DFT results

InGaZnO4 in a low-density amorphous state at 5.53 g/cm³, O atom (bonded to 1 In and 3 Zn; 3.34 Å from the defect) at an O vacancy (charge +2; the missing O was bonded to 2 In and 1 Zn; nearest metals In at 2.2 Å, In at 2.4 Å, Zn at 2.6 Å, Zn at 3.7 Å and Zn at 3.7 Å) by r2SCAN (remark: such values missed their lab check; a learned potential made the glass; the sign means little, as η is near 1) -> ¹⁷O C_Q -2.79 MHz, asymmetry parameter of the nuclear quadrupole interaction 0.90
a shorted capacitor of tetragonal (P4mm) PbTiO3 (001) between SrO-ended SrNbO3(001) electrodes, 17 cation planes thick, ending in TiO2, cubic perovskite SrNbO3 strained to fit the film, abrupt single-domain model, planes counted from the interface that the polarization points away from by r²SCAN+rVV10 (remark: not checked against measurements) -> out-of-plane polar displacement of cations relative to anions in cation layer 1 0.36 Å, out-of-plane polar displacement of cations relative to anions in cation layer 2 0.44 Å, out-of-plane polar displacement of cations relative to anions in cation layer 3 0.33 Å, out-of-plane polar displacement of cations relative to anions in cation layer 4 0.44 Å, out-of-plane polar displacement of cations relative to anions in cation layer 5 0.32 Å, out-of-plane polar displacement of cations relative to anions in cation layer 6 0.42 Å
aqueous Ge-O scission with the HF/H3O⁺ pair as the etchant (Ge(OH)F2-OGe(OH)3 cluster for GeO2), extra explicit H2O: 3, etchant: 1 mol/L, preassociated, mechanism: associative by ωB97M-V/SMD//B3LYP-D4 (remark: this method missed its lab check) -> electronic energy of INT3 (adduct) relative to the separated reactants -99.1 kJ mol⁻¹, electronic energy of the fourth transition state relative to the separated reactants (Ge-O breaks and H transfer) -68.5 kJ/mol, electronic energy of the product complex relative to the isolated reactants -86.9 kJ mol⁻¹
a-HfO2 (6.7 OH/nm²), reaction O-[C6H11]* + HfCp(NMe2)3 → O-Hf(C5H5)(NMe2)2* + [C6H11]NMe2 (HfCp(NMe2)3 = (cyclopentadienyl)tris(dimethylamido)hafnium) at a full inhibitor layer of 3-hexyne (bound by hexyne + H* → C6H11*; 2.5 per nm²), slab cell with a surface area of 1.19 nm² by r²SCAN+rVV10 (remark: not checked against measurements; one patch of a glass that a learned potential made) -> reaction energy to the adsorbed products, relative to the separated reactants -0.75 eV